Simulation summary

* amorphous InGaZnO4 (cooled at 3 K/ps), In atom (bonded to 6 O; 3.36 Å from the defect) at interstitial H (charge -1; as H on metal; nearest metals Zn at 1.6 Å, In at 1.8 Å, In at 3.4 Å, In at 3.4 Å and Zn at 3.4 Å): r2SCAN (remark: not checked against measurements; a learned potential made the glass; usually not the lowest form at this charge; includes a lasting rearrangement of the glass; without the cell's charged background, about 0.2 eV higher per unit of positive charge; with the core hole its sign may differ) initial-state In 1s binding-energy shift (relative to its element's mean in the defect-free film) -0.20 eV, initial-state In 1s binding-energy shift (relative to the same atom without the defect) 0.04 eV